With PBE0-D3(BJ)//ωB97X-D3(BJ), we obtain for the gas-phase ion-pair formation e⁻ + AlF3(NCMe) → AlF3⁻ + MeCN⁺ + e⁻ (NCMe: acetonitrile) (remark: not checked against measurements) a thermochemical threshold energy at 0 K of 12.09 eV.
With r2SCAN-D4//ωB97X-D3(BJ), we obtain for dissociative electron attachment to gas-phase SbBr2(NH2) producing SbBr2⁻ and NH2 (remark: not checked against measurements; a ground state's spin is unsure) a thermochemical threshold energy at 0 K of 0.63 eV.
With ωB97M-V//ωB97X-D3(BJ), we obtain for the gas-phase reaction e + WClBr → WBr + Cl⁺ + 2e (remark: not checked against measurements; a ground state's spin is unsure) a thermochemical threshold energy at 0 K of 17.54 eV.
Calculations on the gas-phase ion-pair formation e⁻ + Mo(C2H4)(CO)5 → Mo(CO)5⁻ + C2H4⁺ + e⁻ with B2GP-PLYP-D3(BJ)//ωB97X-D3(BJ) (remark: not checked against measurements) yield a thermochemical threshold energy at 0 K of 9.57 eV.
Calculations on the gas-phase dissociative electron attachment e⁻ + F3NO → NF3⁻ (much stretched) + O with CCSD(T)//ωB97X-D3(BJ) (remark: not checked against measurements) yield a thermochemical threshold energy at 0 K of 1.55 eV.
With r2SCAN-D4//ωB97X-D3(BJ), we obtain for dissociative ionization of gaseous W(NH2)3 to W(NH2)2⁺ + NH2 + 2e⁻ by electron impact (remark: not checked against measurements) a thermochemical threshold energy at 0 K of 10.41 eV.
Calculations on the gas-phase dissociative ionization e⁻ + Mo(CO)4(NMe3) → Mo(CO)3(NMe3) + CO⁺ + 2 e⁻ with PBE0-D3(BJ)//ωB97X-D3(BJ) (remark: not checked against measurements) yield a thermochemical threshold energy at 0 K of 15.61 eV.
Calculations on the dipolar dissociation (DD) channel e⁻ + MoOBr2 → O⁻ + [MoBr2]⁺ + e⁻ (gas phase) with ωB97M-V//ωB97X-D3(BJ) (remark: not checked against measurements) yield a thermochemical threshold energy at 0 K of 13.57 eV.
Calculations on the gas-phase dissociative electron attachment e⁻ + BMeCl2 → BMeCl⁻ + Cl with ωB97M-V//ωB97X-D3(BJ) (remark: not checked against measurements) yield a thermochemical threshold energy at 0 K of 4.61 eV.
With B2GP-PLYP-D3(BJ)//ωB97X-D3(BJ), we obtain for the gas-phase ion-pair formation e⁻ + InH2(NEtMe) → InH2⁻ + NEtMe⁺ (rearranged) + e⁻ (remark: not checked against measurements) a thermochemical threshold energy at 0 K of 6.60 eV.
With PBE0-D3(BJ)//ωB97X-D3(BJ), we obtain for the gas-phase reaction e + SnF4 → SnF3 + F⁺ + 2e (remark: not checked against measurements) a thermochemical threshold energy at 0 K of 21.80 eV.
With B2GP-PLYP-D3(BJ)//ωB97X-D3(BJ), we obtain for dissociative ionization of gaseous Co(SiCl3)(CO)3 to Co(CO)3⁺ + SiCl3 + 2e⁻ by electron impact (remark: not checked against measurements; the double hybrid and the other functionals disagree) a thermochemical threshold energy at 0 K of 10.93 eV.
Calculations on the dipolar dissociation (DD) channel e⁻ + PbCl3 → Cl⁻ + [PbCl2]⁺ + e⁻ (gas phase) with CCSD(T)//ωB97X-D3(BJ) (remark: not checked against measurements) yield a thermochemical threshold energy at 0 K of 7.48 eV.
With PBE0-D3(BJ)//ωB97X-D3(BJ), we obtain for the gas-phase dissociative ionization e⁻ + AsCl2 → AsCl⁺ + Cl + 2 e⁻ (remark: not checked against measurements) a thermochemical threshold energy at 0 K of 12.20 eV.
Calculations on the gas-phase dissociative ionization e⁻ + SiMe2Ph → SiMePh⁺ + CH3 + 2 e⁻ with B2GP-PLYP-D3(BJ)//ωB97X-D3(BJ) (remark: not checked against measurements) yield a thermochemical threshold energy at 0 K of 9.92 eV.
With r2SCAN-D4//ωB97X-D3(BJ), we obtain for the dissociative (e,2e) ionization of gas-phase HfF4(OH2) to H2O⁺ and neutral HfF4 (remark: not checked against measurements) a thermochemical threshold energy at 0 K of 13.10 eV.
With ωB97M-V//ωB97X-D3(BJ), we obtain for the gas-phase dissociative electron attachment e⁻ + As(OMe)2 → As(OMe) + OCH3⁻ (remark: not checked against measurements) a thermochemical threshold energy at 0 K of 1.55 eV.
Calculations on the gas-phase dissociative ionization e⁻ + HfCl(NMe2)2 → Hf(NMe2)2 + Cl⁺ + 2 e⁻ with ωB97M-V//ωB97X-D3(BJ) (remark: not checked against measurements) yield a thermochemical threshold energy at 0 K of 18.13 eV.
Calculations on dissociative electron capture by gaseous RuHF to give RuH + F⁻ with r2SCAN-D4//ωB97X-D3(BJ) (remark: not checked against measurements; a ground state's spin is unsure) yield a thermochemical threshold energy at 0 K of 1.25 eV.
Calculations on dissociative electron attachment to gas-phase MoO(NH2)2 producing MoO(NH2)⁻ and NH2 with PBE0-D3(BJ)//ωB97X-D3(BJ) (remark: not checked against measurements; a ground state's spin is unsure) yield a thermochemical threshold energy at 0 K of 2.72 eV.
Calculations on the gas-phase dissociative ionization e⁻ + AlMe2(NH3) → AlMe(NH3)⁺ + CH3 + 2 e⁻ with PBE0-D3(BJ)//ωB97X-D3(BJ) (remark: not checked against measurements) yield a thermochemical threshold energy at 0 K of 8.51 eV.
With PBE0-D3(BJ)//ωB97X-D3(BJ), we obtain for the gas-phase DEA reaction OsO2F2 + e⁻ → OsOF2⁻ + O (remark: not checked against measurements) a thermochemical threshold energy at 0 K of 2.37 eV.
Calculations on the gas-phase dissociative electron attachment e⁻ + BF3(NHMe2) → BF2(NHMe2)⁻ (as loosely held pieces) + F with CCSD(T)//ωB97X-D3(BJ) (remark: not checked against measurements) yield a thermochemical threshold energy at 0 K of 6.95 eV.
Calculations on the gas-phase DI channel e⁻ + WS2 → 2e⁻ + WS⁺ + S with B2GP-PLYP-D3(BJ)//ωB97X-D3(BJ) (remark: not checked against measurements; a ground state's spin is unsure; spin-contaminated) yield a thermochemical threshold energy at 0 K of 12.88 eV.
With B2GP-PLYP-D3(BJ)//ωB97X-D3(BJ), we obtain for the gas-phase dissociative electron attachment e⁻ + CoCl2(NHMe2) → CoCl(NHMe2) + Cl⁻ (remark: not checked against measurements; spin-contaminated) a thermochemical threshold energy at 0 K of 0.01 eV.
With ωB97M-V//ωB97X-D3(BJ), we obtain for the gas-phase dissociative ionization e⁻ + acnac → CH3NCCHC(O)CH3⁺ + CH3 + 2 e⁻ (parent molecule: the neutral radical of the 4-methylamino-3-penten-2-onato ligand) (remark: not checked against measurements) a thermochemical threshold energy at 0 K of 9.68 eV.
Calculations on dissociative electron attachment to gas-phase Ca(allyl) yielding allyl⁻ and Ca with B2GP-PLYP-D3(BJ)//ωB97X-D3(BJ) (remark: not checked against measurements) yield a thermochemical threshold energy at 0 K of 1.00 eV.
Calculations on the gas-phase dissociative ionization e⁻ + LaMeCl2 → LaMeCl⁺ + Cl + 2 e⁻ with PBE0-D3(BJ)//ωB97X-D3(BJ) (remark: not checked against measurements) yield a thermochemical threshold energy at 0 K of 10.82 eV.
Calculations on dissociative electron capture by gaseous Se(CF3)Cl to give Se(CF3) + Cl⁻ with CCSD(T)//ωB97X-D3(BJ) (remark: not checked against measurements) yield a thermochemical threshold energy at 0 K of -0.97 eV.
With B2GP-PLYP-D3(BJ)//ωB97X-D3(BJ), we obtain for the gas-phase dissociative electron attachment e⁻ + nOctSH → CH3CH2CH2CH2CH2CH2CH2⁻ + CH2SH (parent molecule: 1-octanethiol) (remark: not checked against measurements) a thermochemical threshold energy at 0 K of 3.49 eV.
Calculations on the gas-phase dissociative ionization e⁻ + SiMe2(OtBu) → SiMe2 + OtBu⁺ (rearranged) + 2 e⁻ with r2SCAN-D4//ωB97X-D3(BJ) (remark: not checked against measurements) yield a thermochemical threshold energy at 0 K of 9.85 eV.
With CCSD(T)//ωB97X-D3(BJ), we obtain for the dissociative (e,2e) ionization of gas-phase NbO(NH2) to NH2⁺ and neutral NbO (remark: not checked against measurements; some of this molecule's thresholds have a large triples correction) a thermochemical threshold energy at 0 K of 14.75 eV.